We ran r2SCAN on r2SCAN+rVV10 geometries on a surface Zr atom (bonded to 6 O, and to N of the adsorbate; 1.3 Å below the adsorbate-free surface's top heavy atom) beside intact adsorbed pyridine on clean monoclinic ZrO2(-111) surface (adsorbate coverage of 0.75 per nm²) and found that its Bader atomic charge q(Zr) in the electronic ground state is 2.64 e and its QTAIM charge of Zr in the presence of the core hole, including the hole's charge is 2.68 e.